| compound | method | result |
|---|---|---|
| Si⁰ → Si²⁺ → O hop of Se in Si(110)/SiO2 interface model C (entry 10, d_Si-Si = 2.40 Å, θ_Si-O-Si = 135°) | r²SCAN (VASP, on a learned potential's structure, mesh: 2, spin orbit: False) | diffusion barrier 1.71 eV |
| P for Si in the film (site 9, with 6 Ti and 3 Si as neighbours) at a contact of amorphous Ti0.50Si0.50 on Si, sample 1 | HSE06 + spin-orbit coupling | segregation energy E_seg from the bulk -1.20 eV; change in electron Schottky barrier height 0.031 eV |
| Sb for Si in plane 1 (site 2, with 2 Ge and 2 Si as neighbours) at a contact of amorphous Ti0.50(Si,Ge)0.50 on Si0.5Ge0.5, sample 11 | HSE06 + spin-orbit coupling | segregation energy E_seg from the bulk -1.12 eV; change in electron Schottky barrier height -0.550 eV |
| ruthenium (0001) surface with adsorbed O from an O2 exposure of 3 × 10⁻⁶ Torr·s at 300 K | the mean of r²SCAN and BEEF-vdW | adsorption energy of the last-adsorbed oxygen atoms -2.26 eV; average oxygen chemisorption energy -2.71 eV |
| P-doped W Σ3(112) GB (substitution at the open site) | HSE06 (our DFT code, on a learned potential's structure, mesh ang: 24) | ΔE_seg per defect -1.17 eV |
| oxygen on a monolayer of Rh on Au(111) at +1% strain | the mean of r²SCAN and BEEF-vdW | O adsorption energy at 1/4 ML coverage -3.02 eV; O adsorption energy (θ = 1/4 → 1/2 ML) -2.33 eV; energy of adsorption of additional oxygen from 1/2 up to 1 monolayer coverage -2.06 eV; work function at 1/4 ML relative to the clean surface 0.04 eV; frequency of the oxygen vibration normal to the surface at 1/4 ML coverage 290 cm⁻¹; ΔE_swap of the top two layers with O adsorbed 0.79 eV per atom |
| a Σ17(530) grain boundary in Cu with S for its tight atom | PET-MAD (a learned potential, grain ang: 20, relaxed ang: 14) | ΔE_seg per defect -0.95 eV; grain boundary energy (GBE) 0.5 J/m²; excess volume 0.591 Å |
| (10-13) ruthenium grain boundary decorated with an interstitial C atom in void 1 and a substitutional S atom on the dilated lattice site | r2SCAN meta-GGA | ΔE_seg per defect -1.19 eV; grain boundary energy (GBE) -0.92 J/m²; excess volume 1.10 Å; specific grain boundary resistance 0.752 fΩ m² |
| O* on Pd_ML/Pt(111) after O2 exposure (1 L, T = 700 K) | kinetic Monte Carlo on BEEF-vdW (VASP) | surface coverage of O atoms 0.00 ML |
| Ga for Ge in the film (site 6, with 7 Ti and 2 Si as neighbours) at a contact of amorphous Ti0.62(Si,Ge)0.38 on Si0.5Ge0.5, sample 4 | a tunnelling model on HSE06 + spin-orbit coupling | common logarithm of the specific contact resistance ρc in Ω·cm² -8.88 |
| Si hop via Si0–Si2+–O at the (001) Si/SiO2 interface (model A, entry 22, d_Si–Si = 2.38 Å, θ_Si–O–Si = 139°) | PET-MAD (a learned potential, repeats: 2x2x1) | E_f (relative to the atom in c-Si) 3.70 eV |
| Al_Si at film site 11 (coordinated by 7 Ti and 2 Si) of the a-Ti0.50(Si,Ge)0.50/Si0.5Ge0.5 contact (sample 7) | r2SCAN meta-GGA | dopant-induced volume change 2.74 Å³; residual energy after dopant removal 0.00041 eV; magnitude of the residual volume change ΔV_res after dopant removal 0.19 Å³ |
| Ru (20-21) grain boundary with C at interstitial site 1 | r²SCAN (our DFT code, on a learned potential's structure, mesh ang: 28, transmission mesh ang: 180) | specific grain boundary resistance 0.542 fΩ m² |
| O hopping along O-V(for Si³⁺)-CH2(for O) in amorphous SiO2 with an oxygen vacancy (around 110: Si-O-Si 148° and 155°) | HSE06 (VASP, on a learned potential's structure) | diffusion barrier 0 eV |
| oxygen on a monolayer of Al on Nb(110) | the mean of r²SCAN and BEEF-vdW | O adsorption energy at 1/4 ML coverage -4.33 eV; frequency of the oxygen vibration normal to the surface at 1/4 ML coverage 345 cm⁻¹; ΔE_swap of the top two layers with O adsorbed 0.28 eV per atom |
| H migration along the Si⁰–Si²⁺–O path at the Si(001)/SiO2 interface (model A, entry 20, Si–Si distance 2.36 Å, Si–O–Si angle 139°) | PET-MAD (a learned potential) | diffusion barrier 1.62 eV |
| P at film void site 3 (neighbors Ti ×3, Ge ×1, Si ×3) in a-Ti0.50(Si,Ge)0.50/Si0.5Ge0.5 contact stack sample #10 | r2SCAN meta-GGA | dopant-induced volume change 10.7 Å³; residual energy after dopant removal -0.0012 eV; magnitude of the residual volume change ΔV_res after dopant removal 0.45 Å³ |
| amorphous Ti0.50Si0.50 contact on Si (wide sample 6) with B in place of the Si atom at site 2 in the film (adjacent to 3 Ti and 3 Si) | HSE06 + spin-orbit coupling | segregation energy E_seg from the bulk -1.20 eV; change in electron Schottky barrier height 0.004 eV |
| Σ17(530) boundary in molybdenum whose interstice 1 is occupied by carbon | r²SCAN (CP2K, on a learned potential's structure, mesh ang: 27, transmission mesh ang: 130) | specific grain boundary resistance 0.754 fΩ m² |
| O adsorbed on monolayer Pd on Ir/Rh(111) under +1% strain | r²SCAN (our DFT code, free layers: 2, k points: 12, layers: 4) | O adsorption energy at 1/4 ML coverage -1.21 eV |
| a Σ5(310) grain boundary in Mo with S in hole 1 | LDA (Quantum ESPRESSO, on a learned potential's structure) | ΔE_seg per defect -2.55 eV; grain boundary energy (GBE) -0.89 J/m² |
| Ru (11-24) grain boundary with N at interstitial site 2 | r²SCAN (VASP, on a learned potential's structure, cutoff ev: 450, mesh ang: 32, semicore: True) | ΔE_seg per defect -1.37 eV |
| substitutional aluminum impurity at the amorphous-Ti0.50Si0.50-on-Si contact (sample 6, atomic plane 1, Si site 3, first shell of 4 Ti and 2 Si) | HSE06 + spin-orbit coupling | segregation energy E_seg from the bulk -1.14 eV; change in electron Schottky barrier height 0.097 eV |
| B-on-Si defect in atomic layer 3 (site 1, next to 4 Si atoms) of the Si/amorphous Co0.50Si0.50 junction, sample 3 | HSE06 + spin-orbit coupling | segregation energy E_seg from the bulk -0.45 eV; change in electron Schottky barrier height 0.620 eV |